Al5 Co2 Pt3 in #12
functional: PBEsol
remark: doubtful: it includes the strain energy of another functional's geometry
formation enthalpy: -0.79 eV atom⁻¹

Cd1 Pb3 S6 Sn2 in #65
functional: PBEsol
formation enthalpy: -0.50 eV atom⁻¹

ordered In0.5Ga1.5O3 in #146, (0001)-plane biaxial strain: +2%
functional: WC
hole effective mass (harmonic mean over directions): 1.843 mₑ

Co6 Mo1 Ti1 in #187, (0001)-plane biaxial strain: -1.2%
functional: PBEsol
mean atomic volume: 10.8 A^3/atom

NbWO4 in Cmmm
functional: PBEsol
distance from tungsten to the furthest atom in its first coordination sphere: 2.034 Å

TiAl3-type TaNi3
functional: PBE
DOS within ~0.2 eV of E_F: 0.390 states/eV per atom
average Fermi velocity: 4.244 10⁵ m/s

Co1 Ni1 Pt1 Si6 in #107, P = 6 GPa
functional: PBEsol
lattice parameter a: 3.767 Å
c: 16.81 Å
crystallographic density D_x: 6.699 g/cc
mean nearest-neighbor separation: 2.306 Å
average nearest-neighbor distance at the 8-coordinate Pt site: 2.456 Å

ordered GeSe0.5Te0.5 in #8, Cm chemical order, 56% hetero-pairs
functional: PET-OMat-S (machine-learned potential)
formation enthalpy: -0.15 eV atom⁻¹

Ag3 Fe1 in #225
functional: r2SCAN
mean atomic volume: 16.3 A^3/atom

Ca1 H2 O2, two-dimensional structure
functional: PET-OMat-S (machine-learned potential)
remark: without LO-TO splitting
ω_max(Γ): 3805 cm-1

Co1 Ge3 Ni3 Si1 in #6, +6.75% shear, axes [100] and [010]
functional: r2SCAN
DOS within ~0.2 eV of E_F: 0.290 states/eV per atom
energy difference ΔE with respect to the unstrained lattice: 23.29 meV atom⁻¹
shear stress τ: 8.578 GPa

ordered W0.5Mo0.5S2 in #187, (0001)-plane biaxial strain: -1%
functional: PBE+D3(BJ)
mean atomic volume: 17.1 A^3/atom

gamma-TiH in #131
functional: WC
lowest zone-center optical phonon frequency (negative if imaginary): 206.0 cm-1

Ge2 Pd3 Si2 Zr1 in #6
functional: PBEsol
DOS within ~0.2 eV of E_F: 0.513 states/eV per atom

Hf3W3C5 in Cm, +0.5% biaxial strain in the (001) plane
functional: r2SCAN
distance from tungsten to the furthest atom in its first coordination sphere: 2.245 Å
ε_⊥ (normal to the (001) plane): -0.331 %

SnC in P63mc, -2.4% uniaxial strain along [1-100]
functional: HSE06@PBE
calculated minimum direct band gap: 1.632 eV